monoclinic Ra$_{4}$GaTe$_{5}$ in C2/m was studied in r2SCAN meta-GGA, where its enthalpy of formation equals -1.65 eV/atom.